PET-OMat-S (machine-learned potential) gives a neutral Al-on-Ni antisite (site 2 of 4) in Ni9Al2Ge in P4/mmm (48-atom cell, from the pure elements) a defect formation energy of -0.9 eV. PET-OMAD-S (machine-learned potential) gives the neutral titanium vacancy (V_Ti) (site 3 of 4) in triclinic titanium zinc antimonide Ti8ZnSb2 in P-1 (33-site supercell, all Δμ = 0 relative to the elemental phases) a defect formation energy of 1.6 eV. DFT-PBEsol predicts that the neutral niobium vacancy (V_Nb) (15-fold site) in monoclinic Nb6CP2 in C2/m (27-site supercell, all Δμ = 0 relative to the elemental phases) has a defect formation energy of 3.2 eV. MACE-MPA-0 (machine-learned potential) gives a neutral calcium self-interstitial (Ca_i) in orthorhombic intermetallic SrCaAuAl in Amm2 (24-site supercell, all Δμ = 0 relative to the elemental phases) a defect formation energy of 1.7 eV. DFT (r2SCAN) predicts that a neutral O interstitial in Fe2Pd3Ni3 in Pmmm (32-atom cell, from the pure elements) has a defect formation energy of -0.1 eV. r2SCAN+D3(BJ)-ATM+SOC gives the neutral selenium vacancy (V_Se) (site 3 of 6) in trigonal magnesium cadmium zinc selenide MgCd3Zn2Se6 in P3m1 (48-site supercell, all Δμ = 0 relative to the elemental phases) (remark: doubtful: it includes the strain energy of another functional's geometry) a defect formation energy of 3.2 eV. rVV10 gives a neutral Te vacancy (site 1 of 6) in CdHg5Te6 in P1 (24-atom cell, from the pure elements) (remark: doubtful: it includes the strain energy of another functional's geometry) a defect formation energy of 0.8 eV. rVV10 gives the neutral sulfur vacancy (Vac_S) (next to 2 Mo and 1 V) in orthorhombic vanadium rhenium molybdenum sulfide V2ReMoS8 in Pmm2 (24-site supercell, all Δμ = 0 relative to the elemental phases) a defect formation energy of 2.7 eV. DFT-PBEsol predicts that a neutral oxygen interstitial (O_i) in monoclinic Sc6AsP2Sb3 in C2/m (36-site supercell, all Δμ = 0 relative to the elemental phases) has a defect formation energy of -1.9 eV. DFT (r2SCAN) predicts that a neutral gallium self-interstitial (Ga_i) in defect stannite zinc selenogallate (35-site supercell, all Δμ = 0 relative to the elemental phases) has a defect formation energy of 2.8 eV. SevenNet-0 (machine-learned potential) gives a neutral argon interstitial (Ar_i) in trigonal intermetallic Sc3NiAl5 in P31m (27-site supercell, all Δμ = 0 relative to the elemental phases) a defect formation energy of 2.9 eV. SG4 gives the neutral molybdenum vacancy (V_Mo) (site 3 of 3) in monoclinic intermetallic NbMo5 in C2/m (36-atom host supercell, Nb-rich regime) (remark: doubtful: it includes the strain energy of another functional's geometry) a defect formation energy of 3.9 eV. DFT (r2SCAN) predicts that a neutral sulfur antisite on the cadmium site (S_Cd) in tetragonal CdPb2SSe2 in I4mm (30-site supercell, all Δμ = 0 relative to the elemental phases) has a defect formation energy of 2.8 eV. DFT-PBEsol predicts that the neutral platinum vacancy (V_Pt) (site 2 of 3) in orthorhombic intermetallic WPt5 in Cmmm (36-atom host supercell, Pt-rich regime) has a defect formation energy of 1.4 eV. vdW-DF gives a neutral phosphorus antisite on the zinc site (P_Zn) in cubic barium zinc phosphide BaZn3P3 in Pm-3n (28-site supercell, all Δμ = 0 relative to the elemental phases) (remark: doubtful: it includes the strain energy of another functional's geometry) a defect formation energy of 0.5 eV. DFT-PBEsol predicts that the neutral aluminum vacancy (V_Al) (site 1 of 2) in tetragonal ordered YIn0.2Al0.8 in P4/mmm (40-site supercell, all Δμ = 0 relative to the elemental phases) has a defect formation energy of 1.2 eV. TM gives a neutral iridium antisite on the scandium site (Ir_Sc) (next to 8 Ru) in tetragonal intermetallic Sc3Ru2Ir in P4/mmm (24-site supercell, all Δμ = 0 relative to the elemental phases) (remark: doubtful: it includes the strain energy of another functional's geometry) a defect formation energy of 1.1 eV. DFT-PBEsol gives a neutral N vacancy (site 3 of 5) in TaWMo3N5 in P3m1 (40-atom cell, from the pure elements) (remark: doubtful) a defect formation energy of 2.3 eV. SevenNet-l3i5 (machine-learned potential) predicts that the neutral nitrogen vacancy (V_N) in a sheet of PdN2O6 (36-site supercell, all Δμ = 0 relative to the elemental phases) has a defect formation energy of 1.8 eV. PET-MAD-S 1.6 (machine-learned potential) gives the neutral aluminum vacancy (V_Al) (2-fold site) in tetragonal intermetallic RuAl5 in I4/mcm (24-atom host supercell, Ru-rich regime) a defect formation energy of 2.3 eV. DFT (r2SCAN) gives the neutral antimony vacancy (V_Sb) in orthorhombic palladium antimonide Pd3Sb2 in Ibam (30-atom host supercell, Pd-rich regime) a defect formation energy of 1.1 eV. r2SCAN+rVV10 gives the neutral zinc vacancy (V_Zn) in cubic intermetallic Pd2NiZn in Fm-3m (32-site supercell, all Δμ = 0 relative to the elemental phases) (remark: doubtful: the run may have ended in a false, metastable or unconverged electronic or spin state) a defect formation energy of 2.2 eV. DFT-PBEsol gives the neutral nickel vacancy (Vac_Ni) in monoclinic VNi2PO7 in Cm (33-site supercell, all Δμ = 0 relative to the elemental phases) a defect formation energy of 1.2 eV. DFT (LDA) gives the neutral sulfur vacancy (V_S) (site 1 of 4) in monoclinic cadmium zinc sulfide CdZn6S7 in C2 (28-site supercell, all Δμ = 0 relative to the elemental phases) (remark: doubtful: it includes the strain energy of another functional's geometry) a defect formation energy of 4.4 eV. DFT (r2SCAN) gives a neutral iron antisite on the lanthanum site (Fe_La) in rhombohedral lanthanum titanium iron oxide LaTi2FeO6 in R3 (40-site supercell, all Δμ = 0 relative to the elemental phases) a defect formation energy of 5.0 eV. MS2 predicts that a neutral Os vacancy in RuOsSe4 in P2/m (24-atom cell, from the pure elements) (remark: doubtful: it includes the strain energy of another functional's geometry) has a defect formation energy of 1.2 eV. r2SCAN-L gives a neutral Pt-on-Au antisite in PtAu2 in I4/mmm (27-atom cell, Pt-rich) (remark: doubtful: it includes the strain energy of another functional's geometry) a defect formation energy of 0.0 eV. DFT-PBEsol predicts that the neutral palladium vacancy (V_Pd) in rhombohedral intermetallic PtPd3Cu3 in R-3 (28-site supercell, all Δμ = 0 relative to the elemental phases) has a defect formation energy of 1.5 eV. optB88-vdW predicts that a neutral Sb vacancy in RhZnSb in F-43m (24-atom cell, from the pure elements) (remark: doubtful: it includes the strain energy of another functional's geometry) has a defect formation energy of 2.1 eV. hybrid DFT (HSE06) predicts that a neutral Al-on-Ga antisite (site 1 of 2) in InGaAl2N4 in P3m1 (48-atom cell, from the pure elements) (remark: doubtful: it includes the strain energy of another functional's geometry) has a defect formation energy of -1.8 eV. r2SCAN+D4+SOC gives the neutral antimony vacancy (V_Sb) (next to 1 Se and 5 Te) in monoclinic Sb2SeTe2 in P2_1/m (40-site supercell, all Δμ = 0 relative to the elemental phases) (remark: doubtful: it includes the strain energy of another functional's geometry) a defect formation energy of 1.1 eV. TPSS predicts that the neutral calcium vacancy (V_Ca) in rhombohedral calcium nitride bromide (Ca2NBr) in R-3m (28-site supercell, all Δμ = 0 relative to the elemental phases) (remark: doubtful: it includes the strain energy of another functional's geometry) has a defect formation energy of 4.8 eV.